Computed values

compound & case & theory & remark & ΔG‡(25 °C, largest rise from reactants or any earlier minimum) [kJ mol⁻¹] & per-bond log10 TST rate (rate in s⁻¹) for 1 M preassociated etchant at T = 25 °C \\
\hline
the aqueous cleavage of the Si-N bond of Si(CH3)(NH2)2-NHSiH3 (a cluster model of SiCN) by HF2⁻ with NH4⁺ & 3 further explicit waters, etchant at 1 mol/L, its parts already together, associative path & LC-ωPBE-D3(BJ)/SMD//B3LYP-D4 & this method missed its lab check; probably overstates the barrier, as another protonated group would leave first; another path, with a much lower barrier, may be taken instead; ωB97M-V's Si-N barriers are far below those from measured etch rates & 38.4 & 6.1 \\